DFT results

When the reaction MoH2Cp2* → MoH2(cyclo[CCHCHCHCH])(Cp)* + H* on Si-terminated tetragonal MoSi2(112) precovered with 19.4 Mo per nm² (1.65 nm² cell) is calculated with RPBE//rev-vdW-DF2 (remark: the clean surface's value is doubtful; it binds differently on the clean surface), the energy of the transition state less that on the clean surface, both relative to the gas is -3.04 eV.
We ran LAK on r2SCAN geometries on an O atom (bonded to 3 Ga; 3.17 Å from the defect) at an O vacancy (charge 0; the missing O was bonded to 1 In and 2 Ga; nearest metals Ga at 1.3 Å, Ga at 1.4 Å, In at 2.6 Å, Ga at 3.3 Å and In at 3.7 Å) in amorphous In-Ga oxide (In:Ga = 1:5) (remark: such values missed their lab check; a learned potential made the glass) and found that its quadrupole coupling C_Q of ¹⁷O is 2.79 MHz.
We ran r2SCAN+rVV10//rev-vdW-DF2 on Pt(C2H5)F5(ads) → PtF5(ads) + C2H5(ads) on Pt(111) (remark: the same calculation in rev-vdW-DF2 missed its lab check; only an estimate, as no saddle converged) and found that its activation barrier from the adsorbed reactant is 1.83 eV.
We ran PBEsol ΔSCF on r2SCAN+rVV10 geometries on a C atom (bonded to 3 H and In; C-In 2.17 Å) of intact adsorbed InMe3 on bare GaN(10-10) (coverage 1.01 per nm²) (remark: not checked against measurements; at best metastable, as a reacted form is lower) and found that its core-level C 1s binding-energy shift (relative to C bonded to 3 H and In in gaseous InMe3) is -1.11 eV.
We ran r2SCAN+rVV10 on a short-circuited oxide capacitor of tetragonal BaTiO3 (001) (P4mm) on SrRuO3(001) and under SrMoO3(001), both electrodes with SrO termination (17 cation planes thick, ending in TiO2, cubic perovskite SrRuO3 and cubic perovskite SrMoO3 strained to fit the film, abrupt single-domain model, polarized away from the top interface) (remark: the same calculation in HSE06 missed its lab check; sensitive to the k-mesh; sensitive to spin; a band edge is near the Fermi level in r2SCAN+rVV10, so carriers may spill into the film) and found that its electron barrier (interface that the polarization points away from) is 0.36 eV, its electron barrier (interface that the polarization points toward) is 0.16 eV, its hole barrier (interface that the polarization points away from) is 1.86 eV and its hole barrier (interface that the polarization points toward) is 2.06 eV.
When the reaction Cu(hfac)2* → Cu(hfac)* + hfac* on Al/Cu-terminated θ-CuAl2(101) (hfac: hexafluoroacetylacetonate) is calculated with harmonic transition-state theory on r2SCAN+rVV10//rev-vdW-DF2 (remark: the same calculation in rev-vdW-DF2 missed its lab check on barriers; the surface itself rearranges; the program warned about an electronic state; it probably has a faster way to split; no saddle was found on the path; further bonds break past the saddle), the log10 of the backward rate constant in s⁻¹ (300 °C, per site at unit coverages) is 0.3.
We ran RPBE//rev-vdW-DF2 on AlH2(CH3) at Al-terminated ZrAl3(110) (D0₂₃ phase) (remark: the same calculation in rev-vdW-DF2 missed its lab check on binding energies) and found that its harmonic free energy of adsorption at 10 Pa (200 °C) is -0.41 eV, its harmonic free energy of adsorption at 10 Pa (300 °C) is -0.14 eV and its harmonic free energy of adsorption at 10 Pa (400 °C) is 0.12 eV.
When N diffusion in Ru (bulk) is calculated with RPBE (remark: the same calculation in r2SCAN missed its lab check), the energy of the substitutional N above the most stable state of N there is 1.47 eV and the energy of the interstitial N above the most stable state of N there is 0.00 eV.
We ran r2SCAN on a Ga atom (bonded to 4 O; 3.73 Å from the defect) at an O vacancy holding one H (charge +1; as H on metal; the missing O was bonded to 1 Ga and 3 Zn; nearest metals Zn at 1.8 Å, Zn at 1.9 Å, Zn at 2.8 Å, Ga at 3.0 Å and Zn at 3.2 Å) in amorphous gallium zinc oxide with an atomic Ga:Zn ratio of 1:2 (remark: not checked against measurements; a learned potential made the glass; includes a lasting rearrangement of the glass; without the cell's charged background, about 0.2 eV higher per unit of positive charge; with the core hole its sign may differ) and found that its initial-state Ga 1s binding-energy shift (relative to its element's mean in the defect-free film) is -0.30 eV and its initial-state Ga 1s binding-energy shift (relative to the same atom without the defect) is 0.01 eV.
When an ordered monolayer of the thiol C12H23F3S (R-SH → RS* + ½ H2, R = 12,12,12-trifluorododecyl) on bare Ir(111) (3.93 molecules per nm², 1 per cell) is calculated with rev-vdW-DF2 (remark: this kind of calculation missed its lab check), the monolayer thickness (from the uncoated surface's top atom to the molecules', not counting H) is 13.8 Å.
When vanadium substituting for aluminum in ordered Ga0.5Al0.5Sb (P-4m2) (an ordered alloy) is calculated with HSE06 (remark: this method missed its lab check), the highest stable charge is 0.00 e and the lowest stable charge is -1 e.
When an In atom (bonded to 5 O; 2.96 Å from the defect) at an O vacancy holding one H (charge +1; as H on metal; the missing O was bonded to 3 In; nearest metals In at 2.1 Å, In at 2.2 Å, In at 2.2 Å, In at 3.0 Å and In at 3.5 Å) in amorphous In-Ga-Zn oxide (In:Ga:Zn = 4:1:1) is calculated with LAK on r2SCAN geometries (remark: such values missed their lab check, which had only other elements; a learned potential made the glass), the quadrupole coupling C_Q of ¹¹⁵In is -162 MHz.